Relaxed structures from a DFT study of these cases:
- a Si vacancy with added 3 H near the interface of pseudomorphic Si0.75Ge0.25 on Si(001)
- a Si vacancy near the interface of pseudomorphic Si0.75Ge0.25 on Si(001)

They can include metastable forms and reference structures, such as a clean host or a free molecule. Learned potentials proposed many of the starting structures, and made any amorphous part.

A periodic cell (Ge30H3Si209, net moment 1 μB), relaxed in r2SCAN:
242
Lattice="12.174 0 0 0 12.174 0 0 0 32.9198" pbc="T T T"
Si 7.919 0.6 0.695
Si 11.567 1.855 0.7
Si 3.041 3.034 0.717
Si 6.684 4.288 0.697
Ge 10.347 5.477 0.721
Si 1.833 6.686 0.715
Si 5.474 7.928 0.713
Ge 9.125 9.136 0.72
Ge 0.632 10.31 0.697
Si 4.273 11.566 0.721
Ge 0.015 0.026 2.093
Si 3.661 1.216 2.085
Ge 7.311 2.445 2.088
Si 10.97 3.634 2.11
Si 2.409 4.851 2.067
Si 6.107 6.109 2.061
Si 9.752 7.31 2.124
Si 1.232 8.481 2.112
Si 4.86 9.74 2.093
Si 8.476 10.979 2.093
Ge 4.25 5.497 3.442
Si 7.912 6.711 3.442
Si 1.865 0.61 3.471
Si 5.471 1.798 3.465
Si 9.163 3.031 3.48
Si 0.604 4.276 3.463
Si 11.582 7.896 3.479
Si 3.041 9.136 3.469
Si 6.673 10.354 3.465
Ge 10.309 11.569 3.5
Si 6.088 0.003 4.842
Si 3.611 7.318 4.843
Si 7.295 8.517 4.794
Si 10.973 9.71 4.832
Si 2.465 10.973 4.827
Si 9.72 1.244 4.894
Ge 1.209 2.435 4.87
Ge 4.869 3.627 4.878
Ge 8.531 4.879 4.856
Si 0.003 6.078 4.859
Si 7.887 0.64 6.224
Si 1.821 6.683 6.226
Ge 5.479 7.883 6.205
Ge 9.134 9.08 6.204
Ge 0.618 10.367 6.224
Si 4.26 11.614 6.201
Si 11.534 1.826 6.269
Si 3.029 3.049 6.283
Si 6.706 4.253 6.263
Si 10.38 5.466 6.253
Si 12.169 0.027 7.639
Si 3.653 1.224 7.617
Si 7.301 2.438 7.619
Si 10.956 3.651 7.637
Si 2.426 4.877 7.622
Si 6.078 6.053 7.624
Si 9.719 7.249 7.62
Si 1.205 8.498 7.583
Ge 4.878 9.783 7.597
Ge 8.535 10.974 7.613
Si 1.828 0.63 8.984
Si 5.473 1.851 8.977
Si 9.123 3.029 8.993
Si 0.61 4.266 8.999
Si 4.258 5.445 8.985
Si 7.901 6.648 8.975
Ge 11.552 7.915 9.001
Ge 3.002 9.143 8.997
Si 6.705 10.351 8.996
Si 10.372 11.573 9.02
Ge 6.108 0.02 10.368
Si 9.727 1.21 10.363
Si 1.248 2.452 10.354
Si 4.862 3.644 10.374
Si 8.483 4.841 10.351
Si 0.02 6.075 10.382
Ge 3.652 7.267 10.402
Ge 7.307 8.502 10.374
Si 10.947 9.76 10.407
Si 2.369 10.986 10.366
Ge 11.586 1.796 11.738
Si 6.683 4.252 11.744
Ge 10.315 5.506 11.732
Si 7.942 0.619 11.773
Si 3.041 3.054 11.75
Si 1.804 6.673 11.787
Si 5.488 7.873 11.788
Si 9.13 9.157 11.774
Si 0.601 10.342 11.764
Ge 4.208 11.579 11.752
Si 3.606 1.242 13.139
Si 7.309 2.439 13.11
Si 2.443 4.862 13.14
Si 6.089 6.058 13.145
Si 9.689 7.334 13.135
Si 1.231 8.523 13.119
Si 8.52 10.968 13.146
Ge 10.951 3.655 13.168
Ge 4.857 9.713 13.169
Si 0.004 12.136 13.155
Si 1.823 0.577 14.508
Ge 5.469 1.826 14.519
Si 9.081 3.051 14.511
Si 0.643 4.256 14.512
Si 4.261 5.473 14.514
Si 7.894 6.699 14.517
Ge 11.546 7.942 14.501
Si 6.705 10.364 14.527
Si 10.347 11.555 14.508
Si 3.005 9.103 14.552
Ge 9.713 1.216 15.903
Ge 1.224 2.418 15.91
Si 4.864 3.677 15.912
Si 8.49 4.86 15.871
Ge 0.008 6.067 15.914
Si 3.647 7.283 15.897
Si 7.274 8.531 15.873
Si 10.933 9.768 15.91
Si 2.419 10.946 15.895
Si 6.074 12.149 15.918
Si 10.302 5.426 17.24
Si 9.086 9.149 17.229
Si 7.873 0.595 17.297
Si 11.553 1.828 17.306
Si 3.072 3.048 17.292
Si 6.688 4.272 17.269
Si 1.85 6.686 17.301
Si 5.466 7.916 17.263
Si 0.588 10.361 17.272
Si 4.241 11.548 17.271
Si 9.636 7.271 18.507
Si 3.662 1.21 18.64
Si 7.294 2.443 18.638
Si 6.082 6.095 18.637
Si 1.309 8.558 18.574
Si 4.866 9.735 18.644
Si 8.514 10.952 18.648
Si 12.173 0.004 18.654
Si 10.945 3.654 18.655
Si 2.445 4.859 18.66
H 10.861 7.665 19.236
Si 1.84 0.591 20.005
Si 5.481 1.826 20.009
Si 9.115 3.062 20.007
Si 0.627 4.209 20.008
Si 4.269 5.476 20.011
Si 7.906 6.71 19.999
Si 3.045 9.125 20.023
Si 6.693 10.351 20.007
Si 10.329 11.62 20.007
H 11.999 7.106 20.547
H 11.407 8.815 20.547
Si 6.095 0.004 21.37
Si 9.728 1.254 21.374
Si 1.234 2.401 21.373
Si 4.879 3.652 21.373
Si 8.525 4.889 21.363
Si 0.085 5.966 21.45
Si 3.665 7.297 21.377
Si 7.314 8.534 21.367
Si 10.945 9.889 21.45
Si 2.447 10.955 21.378
Si 7.917 0.613 22.736
Si 11.57 1.83 22.735
Si 3.053 3.043 22.735
Si 6.707 4.267 22.731
Si 10.353 5.477 22.736
Si 5.492 7.916 22.731
Si 9.131 9.142 22.742
Si 4.272 11.57 22.734
Si 1.873 6.679 22.776
Si 0.633 10.388 22.773
Si 0.014 0.027 24.125
Si 3.663 1.221 24.098
Si 7.313 2.44 24.095
Si 10.963 3.655 24.101
Si 2.467 4.857 24.125
Si 6.099 6.09 24.095
Si 9.755 7.311 24.091
Si 1.224 8.525 24.098
Si 4.879 9.742 24.093
Si 8.523 10.964 24.105
Si 1.842 0.63 25.473
Si 5.488 1.83 25.457
Si 9.139 3.041 25.459
Si 0.618 4.265 25.462
Si 4.287 5.475 25.472
Si 7.928 6.698 25.451
Si 11.574 7.918 25.459
Si 3.052 9.136 25.454
Si 6.699 10.353 25.462
Si 10.354 11.571 25.464
Si 6.09 0.004 26.82
Si 9.745 1.221 26.827
Si 1.228 2.449 26.833
Si 4.887 3.65 26.828
Si 8.53 4.87 26.816
Si 0.007 6.091 26.821
Si 3.662 7.309 26.815
Si 7.315 8.523 26.814
Si 10.964 9.743 26.82
Si 2.444 10.963 26.817
Si 7.915 0.611 28.182
Si 11.573 1.832 28.185
Si 3.057 3.054 28.186
Si 6.708 4.259 28.185
Si 10.353 5.477 28.178
Si 1.836 6.703 28.176
Si 5.488 7.914 28.172
Si 9.137 9.134 28.179
Si 0.619 10.353 28.176
Si 4.265 11.571 28.182
Si 0.011 0.003 29.538
Si 3.658 1.224 29.545
Si 7.308 2.433 29.547
Si 10.962 3.656 29.548
Si 2.445 4.88 29.541
Si 6.087 6.087 29.536
Si 9.74 7.303 29.534
Si 1.228 8.528 29.537
Si 4.88 9.738 29.531
Si 8.527 10.96 29.541
Si 1.833 0.612 30.903
Si 5.48 1.83 30.911
Si 9.132 3.041 30.904
Si 0.622 4.268 30.9
Si 4.264 5.485 30.908
Si 7.909 6.699 30.892
Si 11.57 7.91 30.885
Si 3.06 9.128 30.896
Si 6.697 10.351 30.897
Si 10.357 11.574 30.894
Si 8.499 4.868 32.247
Si 10.958 9.736 32.228
Si 2.477 10.962 32.248
Si 9.748 1.218 32.268
Si 1.223 2.439 32.263
Si 4.861 3.656 32.272
Si 0.023 6.1 32.253
Si 3.655 7.308 32.274
Si 7.28 8.517 32.25
Si 6.091 12.172 32.267

A periodic cell (Ge30H3Si209, charge -1), relaxed in r2SCAN:
242
Lattice="12.174 0 0 0 12.174 0 0 0 32.9198" pbc="T T T"
Si 7.915 0.597 0.692
Si 11.564 1.851 0.699
Si 3.038 3.03 0.715
Si 6.681 4.285 0.694
Ge 10.344 5.473 0.718
Si 1.829 6.683 0.713
Si 5.47 7.923 0.712
Ge 9.122 9.133 0.717
Ge 0.629 10.306 0.694
Si 4.269 11.562 0.72
Ge 0.015 0.022 2.091
Si 3.66 1.213 2.085
Ge 7.31 2.441 2.087
Si 10.969 3.631 2.109
Si 2.407 4.848 2.065
Si 6.106 6.105 2.061
Si 9.751 7.307 2.123
Si 1.231 8.478 2.111
Si 4.858 9.736 2.092
Si 8.474 10.976 2.091
Ge 4.249 5.493 3.442
Si 7.912 6.708 3.441
Si 1.865 0.607 3.471
Si 5.47 1.795 3.465
Si 9.163 3.028 3.48
Si 0.603 4.272 3.463
Si 11.581 7.893 3.479
Si 3.041 9.133 3.47
Si 6.672 10.351 3.465
Ge 10.308 11.566 3.499
Si 6.089 0 4.843
Si 3.613 7.316 4.844
Si 7.297 8.515 4.794
Si 10.974 9.708 4.832
Si 2.467 10.971 4.828
Si 9.721 1.242 4.895
Ge 1.211 2.432 4.871
Ge 4.87 3.623 4.88
Ge 8.533 4.876 4.856
Si 0.005 6.075 4.859
Si 7.889 0.637 6.225
Si 1.823 6.68 6.228
Ge 5.481 7.881 6.206
Ge 9.136 9.078 6.206
Ge 0.62 10.364 6.226
Si 4.262 11.611 6.204
Si 11.536 1.823 6.271
Si 3.031 3.046 6.285
Si 6.708 4.25 6.265
Si 10.383 5.463 6.254
Si -0.001 0.025 7.643
Si 3.657 1.221 7.621
Si 7.305 2.437 7.622
Si 10.96 3.648 7.639
Si 2.43 4.874 7.625
Si 6.082 6.051 7.626
Si 9.724 7.247 7.621
Si 1.209 8.496 7.586
Ge 4.881 9.781 7.601
Ge 8.539 10.973 7.616
Si 1.833 0.627 8.989
Si 5.478 1.85 8.98
Si 9.129 3.026 8.996
Si 0.614 4.263 9.003
Si 4.263 5.444 8.987
Si 7.906 6.646 8.977
Ge 11.556 7.912 9.005
Ge 3.006 9.14 9.002
Si 6.711 10.349 8.999
Si 10.377 11.572 9.025
Ge 6.115 0.02 10.373
Si 9.733 1.209 10.369
Si 1.253 2.449 10.36
Si 4.869 3.644 10.378
Si 8.492 4.839 10.353
Si 0.027 6.073 10.387
Ge 3.66 7.265 10.408
Ge 7.316 8.501 10.377
Si 10.953 9.758 10.412
Si 2.376 10.984 10.373
Ge 11.591 1.794 11.746
Si 6.694 4.249 11.747
Ge 10.323 5.503 11.738
Si 7.949 0.618 11.781
Si 3.047 3.056 11.754
Si 1.81 6.67 11.793
Si 5.499 7.871 11.791
Si 9.138 9.155 11.78
Si 0.608 10.34 11.77
Ge 4.219 11.578 11.758
Si 3.615 1.245 13.141
Si 7.317 2.44 13.119
Si 2.447 4.861 13.15
Si 6.104 6.056 13.147
Si 9.7 7.332 13.141
Si 1.24 8.522 13.125
Ge 10.958 3.654 13.179
Ge 4.875 9.712 13.174
Si 8.531 10.967 13.154
Si 0.011 12.133 13.164
Si 1.833 0.584 14.509
Ge 5.475 1.828 14.527
Si 9.088 3.051 14.524
Si 0.647 4.257 14.528
Si 4.277 5.466 14.513
Si 7.907 6.696 14.525
Ge 11.556 7.939 14.51
Si 3.022 9.104 14.549
Si 6.723 10.358 14.541
Si 10.355 11.552 14.522
Ge 9.725 1.218 15.918
Ge 1.228 2.416 15.925
Si 4.865 3.675 15.926
Si 8.501 4.861 15.885
Ge 0.016 6.071 15.935
Si 3.677 7.281 15.883
Si 7.306 8.527 15.891
Si 10.951 9.765 15.922
Si 2.442 10.956 15.885
Si 6.088 12.15 15.923
Si 7.882 0.595 17.307
Si 11.559 1.833 17.33
Si 3.068 3.055 17.312
Si 6.691 4.271 17.279
Si 10.306 5.426 17.266
Si 1.897 6.678 17.279
Si 5.486 7.914 17.265
Si 9.117 9.138 17.261
Si 0.622 10.376 17.254
Si 4.257 11.554 17.273
Si 3.661 1.208 18.647
Si 7.297 2.442 18.649
Si 6.054 6.084 18.648
Si 9.613 7.247 18.558
Si 1.36 8.564 18.55
Si 4.897 9.742 18.643
Si 10.961 3.661 18.682
Si 2.409 4.857 18.682
Si 8.528 10.951 18.656
Si 0.011 12.171 18.659
H 0.27 8.099 19.431
H 10.765 7.492 19.452
Si 1.837 0.605 20.017
Si 5.478 1.828 20.014
Si 9.117 3.064 20.017
Si 4.241 5.474 20.016
Si 7.866 6.685 20.011
Si 3.092 9.132 20.014
Si 6.708 10.35 20.014
Si 10.344 11.594 20.014
Si 0.581 4.314 20.076
H 11.314 8.651 20.721
Si 12.126 6.232 21.268
Si 6.089 0.002 21.374
Si 9.733 1.242 21.372
Si 1.215 2.442 21.352
Si 4.869 3.654 21.377
Si 8.537 4.889 21.386
Si 3.627 7.29 21.387
Si 7.298 8.523 21.378
Si 2.438 10.949 21.369
Si 10.914 9.856 21.476
Si 7.914 0.611 22.737
Si 11.569 1.841 22.732
Si 3.033 3.052 22.731
Si 6.703 4.264 22.731
Si 10.417 5.488 22.691
Si 1.763 6.658 22.695
Si 5.466 7.905 22.731
Si 4.259 11.567 22.733
Si 9.101 9.141 22.772
Si 0.621 10.373 22.768
Si 0.007 0.026 24.11
Si 3.649 1.226 24.09
Si 7.305 2.438 24.097
Si 10.94 3.668 24.087
Si 2.44 4.889 24.09
Si 6.087 6.085 24.098
Si 9.749 7.283 24.077
Si 1.217 8.5 24.075
Si 4.864 9.736 24.093
Si 8.5 10.965 24.119
Si 0.608 4.265 25.44
Si 7.924 6.69 25.446
Si 11.563 7.914 25.444
Si 3.032 9.125 25.444
Si 1.83 0.626 25.466
Si 5.476 1.827 25.452
Si 9.135 3.034 25.459
Si 4.264 5.469 25.457
Si 6.678 10.35 25.469
Si 10.347 11.569 25.459
Si 6.075 0.003 26.823
Si 9.733 1.214 26.827
Si 1.218 2.452 26.819
Si 4.876 3.651 26.819
Si 8.52 4.862 26.813
Si 12.173 6.088 26.807
Si 3.653 7.303 26.807
Si 7.307 8.514 26.81
Si 10.956 9.736 26.811
Si 2.433 10.956 26.808
Si 7.906 0.602 28.181
Si 11.567 1.83 28.177
Si 3.047 3.05 28.178
Si 6.699 4.253 28.18
Si 10.347 5.473 28.169
Si 1.826 6.698 28.167
Si 5.479 7.907 28.166
Si 9.13 9.13 28.173
Si 0.609 10.349 28.17
Si 4.25 11.566 28.18
Si 0.004 0.001 29.532
Si 3.648 1.222 29.541
Si 7.302 2.428 29.544
Si 10.956 3.654 29.542
Si 2.438 4.877 29.534
Si 6.08 6.081 29.532
Si 9.734 7.298 29.527
Si 1.221 8.524 29.53
Si 4.872 9.732 29.527
Si 8.518 10.953 29.54
Si 1.825 0.608 30.9
Si 5.473 1.825 30.907
Si 9.128 3.037 30.9
Si 0.616 4.264 30.895
Si 4.257 5.48 30.904
Si 7.904 6.694 30.887
Si 11.564 7.906 30.88
Si 3.053 9.123 30.892
Si 6.689 10.344 30.896
Si 10.351 11.571 30.889
Si 8.496 4.864 32.243
Si 0.019 6.096 32.249
Si 7.275 8.511 32.248
Si 10.954 9.733 32.224
Si 2.473 10.958 32.245
Si 9.744 1.215 32.265
Si 1.219 2.437 32.26
Si 4.856 3.652 32.268
Si 3.65 7.303 32.272
Si 6.086 12.168 32.264

A periodic cell (Ge30H3Si209, charge -1), relaxed in r2SCAN:
242
Lattice="12.174 0 0 0 12.174 0 0 0 32.9198" pbc="T T T"
Si 7.915 0.597 0.693
Si 11.563 1.852 0.699
Si 3.037 3.03 0.715
Si 6.68 4.285 0.694
Ge 10.344 5.474 0.718
Si 1.829 6.683 0.713
Si 5.47 7.925 0.712
Ge 9.121 9.133 0.717
Ge 0.628 10.307 0.695
Si 4.269 11.563 0.719
Ge 0.013 0.023 2.091
Si 3.659 1.214 2.084
Ge 7.31 2.442 2.087
Si 10.967 3.632 2.11
Si 2.407 4.849 2.065
Si 6.105 6.107 2.06
Si 9.751 7.308 2.123
Si 1.23 8.479 2.111
Si 4.858 9.738 2.092
Si 8.474 10.977 2.091
Ge 4.248 5.495 3.442
Si 7.911 6.709 3.441
Si 1.863 0.608 3.471
Si 5.469 1.796 3.465
Si 9.162 3.029 3.48
Si 0.603 4.274 3.463
Si 11.58 7.894 3.479
Si 3.04 9.134 3.47
Si 6.672 10.352 3.465
Ge 10.307 11.567 3.5
Si 6.088 0.002 4.843
Si 3.612 7.317 4.844
Si 7.296 8.516 4.795
Si 10.973 9.709 4.832
Si 2.465 10.972 4.828
Si 9.72 1.243 4.895
Ge 1.21 2.433 4.871
Ge 4.869 3.625 4.879
Ge 8.532 4.878 4.857
Si 0.004 6.076 4.859
Si 7.888 0.639 6.226
Si 1.822 6.682 6.228
Ge 5.48 7.883 6.207
Ge 9.135 9.08 6.206
Ge 0.619 10.366 6.226
Si 4.261 11.613 6.204
Si 11.535 1.825 6.271
Si 3.03 3.048 6.285
Si 6.707 4.252 6.264
Si 10.382 5.464 6.254
Si 12.172 0.027 7.643
Si 3.655 1.223 7.62
Si 7.304 2.438 7.622
Si 10.959 3.65 7.639
Si 2.429 4.876 7.625
Si 6.081 6.053 7.626
Si 9.723 7.248 7.621
Si 1.208 8.497 7.586
Ge 4.88 9.783 7.601
Ge 8.538 10.975 7.616
Si 1.831 0.63 8.989
Si 5.476 1.852 8.98
Si 9.127 3.029 8.996
Si 0.613 4.266 9.003
Si 4.262 5.446 8.987
Si 7.905 6.648 8.976
Ge 11.555 7.914 9.005
Ge 3.005 9.143 9.002
Si 6.709 10.352 9
Si 10.375 11.574 9.025
Ge 6.114 0.023 10.373
Si 9.731 1.212 10.368
Si 1.252 2.452 10.36
Si 4.868 3.647 10.378
Si 8.49 4.842 10.354
Si 0.025 6.075 10.387
Ge 3.658 7.267 10.408
Ge 7.314 8.503 10.376
Si 10.952 9.761 10.412
Si 2.374 10.987 10.372
Ge 11.589 1.797 11.746
Si 6.691 4.252 11.747
Ge 10.321 5.505 11.738
Si 7.948 0.622 11.782
Si 3.047 3.06 11.754
Si 1.808 6.673 11.794
Si 5.498 7.873 11.791
Si 9.136 9.158 11.78
Si 0.606 10.343 11.77
Ge 4.216 11.582 11.757
Si 3.616 1.249 13.14
Si 7.318 2.445 13.12
Si 6.1 6.058 13.149
Si 9.698 7.335 13.141
Si 1.237 8.524 13.125
Ge 10.955 3.656 13.18
Si 2.446 4.863 13.151
Ge 4.871 9.715 13.172
Si 8.529 10.97 13.153
Si 0.009 12.136 13.164
Si 1.833 0.59 14.505
Ge 5.478 1.829 14.528
Si 9.087 3.057 14.529
Si 0.645 4.257 14.528
Si 4.272 5.473 14.516
Si 7.904 6.7 14.525
Ge 11.553 7.946 14.51
Si 3.019 9.107 14.549
Si 6.717 10.364 14.537
Si 10.353 11.553 14.522
Ge 9.72 1.218 15.917
Ge 1.223 2.416 15.926
Si 4.869 3.679 15.921
Si 8.502 4.869 15.891
Ge 0.013 6.074 15.93
Si 3.668 7.286 15.891
Si 7.296 8.533 15.882
Si 10.948 9.768 15.927
Si 2.443 10.964 15.88
Si 6.092 12.154 15.927
Si 0.625 10.392 17.249
Si 7.887 0.589 17.317
Si 11.555 1.818 17.33
Si 3.073 3.049 17.303
Si 6.692 4.271 17.28
Si 10.31 5.442 17.272
Si 1.88 6.69 17.286
Si 5.482 7.918 17.264
Si 9.099 9.149 17.253
Si 4.258 11.555 17.272
Si 3.661 1.208 18.648
Si 7.297 2.441 18.648
Si 6.058 6.087 18.646
Si 9.603 7.269 18.553
Si 1.352 8.585 18.554
Si 4.902 9.745 18.645
Si 10.935 3.65 18.666
Si 2.432 4.862 18.664
Si 8.551 10.956 18.673
Si 12.16 12.16 18.676
H 10.697 7.717 19.437
H 0.203 8.307 19.441
Si 1.835 0.586 20.009
Si 5.48 1.82 20.015
Si 9.114 3.044 20.025
Si 0.607 4.23 20.015
Si 4.25 5.471 20.019
Si 7.864 6.7 20.013
Si 3.091 9.148 20.012
Si 6.718 10.347 20.011
Si 10.371 11.507 20.075
H 11.816 7.18 20.732
Si 11.004 9.589 21.265
Si 9.738 1.204 21.355
Si 1.219 2.406 21.37
Si 4.87 3.646 21.377
Si 8.517 4.88 21.368
Si 3.655 7.303 21.375
Si 7.326 8.536 21.39
Si 2.418 10.941 21.387
Si 6.091 12.168 21.375
Si 0.04 5.968 21.478
Si 7.922 0.595 22.734
Si 11.559 1.807 22.732
Si 3.041 3.037 22.734
Si 6.698 4.258 22.735
Si 5.486 7.918 22.731
Si 9.194 9.166 22.696
Si 0.537 10.336 22.691
Si 4.254 11.561 22.729
Si 10.333 5.451 22.769
Si 1.854 6.684 22.772
Si 3.651 1.212 24.096
Si 7.307 2.424 24.09
Si 10.947 3.624 24.11
Si 2.456 4.858 24.116
Si 6.09 6.088 24.094
Si 9.737 7.323 24.075
Si 1.206 8.54 24.077
Si 4.868 9.739 24.096
Si 8.516 10.934 24.093
Si 0.014 12.155 24.088
Si 7.923 6.699 25.446
Si 11.565 7.909 25.444
Si 3.032 9.134 25.444
Si 10.348 11.561 25.443
Si 1.82 0.616 25.458
Si 5.479 1.821 25.452
Si 9.125 3.023 25.467
Si 0.608 4.256 25.456
Si 4.276 5.471 25.468
Si 6.691 10.352 25.459
Si 9.738 1.2 26.823
Si 1.223 2.439 26.823
Si 4.879 3.645 26.822
Si 8.521 4.866 26.81
Si 12.172 6.087 26.811
Si 3.649 7.309 26.806
Si 7.303 8.52 26.81
Si 10.956 9.736 26.807
Si 2.434 10.96 26.811
Si 6.077 12.17 26.82
Si 7.907 0.6 28.178
Si 11.566 1.825 28.178
Si 3.048 3.048 28.181
Si 6.7 4.255 28.18
Si 10.347 5.471 28.171
Si 1.827 6.697 28.17
Si 5.477 7.91 28.166
Si 9.131 9.129 28.17
Si 0.608 10.347 28.168
Si 4.252 11.568 28.181
Si 3.649 1.221 29.544
Si 7.303 2.427 29.541
Si 10.956 3.65 29.541
Si 2.439 4.876 29.536
Si 6.078 6.083 29.532
Si 9.733 7.298 29.527
Si 1.22 8.524 29.53
Si 4.871 9.734 29.527
Si 8.52 10.952 29.538
Si 0.005 12.172 29.533
Si 1.825 0.608 30.901
Si 5.475 1.825 30.907
Si 9.127 3.037 30.899
Si 0.616 4.263 30.895
Si 4.258 5.481 30.905
Si 7.903 6.695 30.887
Si 11.563 7.906 30.88
Si 3.053 9.124 30.892
Si 6.69 10.345 30.894
Si 10.351 11.57 30.89
Si 8.495 4.865 32.242
Si 0.019 6.096 32.249
Si 7.275 8.512 32.248
Si 10.953 9.733 32.225
Si 2.472 10.958 32.245
Si 9.743 1.215 32.265
Si 1.218 2.437 32.26
Si 4.857 3.652 32.269
Si 3.65 7.305 32.272
Si 6.087 12.169 32.264
